We ran r2SCAN+rVV10 on SiMe3(NMe2) adsorbed on Si(111), with one H on each top Si atom (non-dissociative adsorption, θ = 0.87 nm⁻²) and found that its distortion energy of the surface on adsorption is 0.00 eV, its adsorbate deformation energy is 0.00 eV, its interaction term of the adsorption energy, with adsorbate and surface in their deformed geometries is -0.38 eV and its ΔE_c,nl on adsorption (nonlocal dispersion term) is -0.30 eV. When a surface Ru atom (bonded to 6 Al and 4 Ru, and to 2 C and Co of the adsorbate; 0.2 Å above the adsorbate-free surface's top heavy atom) beside intact adsorbed dicobalt hexacarbonyl tert-butylacetylene on bare RuAl(110) (coverage 1.00 per nm²) is calculated with PBEsol ΔSCF on r2SCAN+rVV10 geometries (remark: its lab check passed, but had no case like this; its calibration, in a metal, may not carry over; at best metastable, as a reacted form is lower), the Ru 3d5/2 core-level binding energy relative to E_F (calibrated against one experimental peak) is 279.31 eV. We ran r2SCAN-D4//ωB97X-D3(BJ) on the gas-phase ligand exchange Co(CH2CHCH2)(CO)3 + Si2H6 → CoH(CO)3 + CH2CHCH2SiH2SiH3 (remark: not checked against measurements; DFT didn't confirm the whole path; a structure keeps a stray imaginary mode; part of the path wasn't followed, so the barrier may be higher) and found that its enthalpy of activation at 298 K measured from the separated reactants along the singlet path is 130.4 kJ mol⁻¹. When thermal ALD of Ni2Si on Ni-terminated δ-Ni2Si(100) (axes b < a < c) from Ni(iPr-amd)2, then SiCl4, then H2 (doses: 10 Pa for 2 s then 100 Pa for 10 s then 100 Pa for 10 s, with 5 s purges, iPr-amd: N,N'-diisopropylacetamidinate) is calculated with a mean-field microkinetic model on r2SCAN+rVV10//rev-vdW-DF2 (worse than guessing on published processes) (remark: this model missed its lab check; growth from the precursor alone may be false; the model has no sink for the precursor's carbon, so any that stays limits growth; unlimited, CVD-like growth from an endless supply of gas, off the film's composition, with solid C favoured; the precursor alone deposits more if its residues can form a compound), the net Ni loading per cycle at T = 400 °C is 17 atoms/nm² and the net Si loading per cycle at T = 400 °C is 1.8 atoms/nm². When gaseous GaBr3(OMe2) (name: tribromo(dimethyl ether)gallium) is calculated with r2SCAN-D4//ωB97X-D3(BJ) (remark: not checked against measurements), the vertical ionization energy is 9.43 eV, the first adiabatic ionization energy is 9.25 eV, the adiabatic electron affinity EA_ad (anion fragments into a weakly bound complex) is 1.41 eV and the VDE of the anionic complex of weakly interacting fragments is 3.40 eV. We ran HSE06 on r2SCAN geometries on a Zn atom (bonded to 4 O; 2.50 Å from the defect) at interstitial H (charge -1; as a hydroxyl; nearest metals Zn at 2.5 Å, Zn at 2.5 Å, Zn at 2.5 Å, Zn at 2.6 Å and Zn at 3.1 Å) in amorphous In-Ga-Zn oxide (In:Ga:Zn = 1:1:4) (remark: such values missed their lab check; a learned potential made the glass; metals trap two of the electrons, and in HSE06 such forms are almost never as stable as charge +1) and found that its ⁶⁷Zn NQCC (C_Q) is -16.8 MHz. When the reaction of H₃PO₄ with Si(NH₂)₃–N(CH₃)₂ (model compound for SiCN) that cleaves the Si–N linkage in aqueous solution (extra explicit waters: 3, etchant: 1 M, mechanism: associative) is calculated with r2SCAN-D4/SMD//B3LYP-D4 (remark: this method missed its lab check), the relative Gibbs energy of the pre-reactive complex (25 °C, separated reactants as zero) is -48.2 kJ mol⁻¹, the G_rel of the Si–O bond-forming, H-transfer transition state TS1 (25 °C, zero at separated reactants) is -12.4 kJ mol⁻¹, the Gibbs free energy of the intermediate (adduct) relative to the separated reactants at 25 °C is -102.8 kJ mol⁻¹, the relative free energy of TS2 at 25 °C (Si-N cleavage, separated reactants taken as zero) is -54.7 kJ mol⁻¹ and the ΔG(separated reactants → product complex) at 25 °C is -118.4 kJ mol⁻¹. We ran r2SCAN+rVV10 on a free-standing (001) film of 3 cation layers cut from polar orthorhombic (Pca21) HfO2 (polar axis c, with 2 H2O taken up on each face and 1 × (H⁺ taken off on the positive face and H⁺ added on the negative face) per 26 Å² cell) (remark: not checked against measurements) and found that its interlayer relaxation between cation layers 1 and 2 relative to the bulk (numbered from the positive polar surface) is 0.1 % and its interlayer relaxation between cation layers 2 and 3 relative to the bulk (numbered from the positive polar surface) is -0.8 %.